Simulation summary

When Na2AgSn (F-43m) is calculated with DFT (PBEsol), the volume per atom is 21.7 Å³/atom. When Ta2AlC MAX phase (P63/mmc) is calculated with hybrid DFT (HSE06), the volume per atom is 14.2 Å³/atom.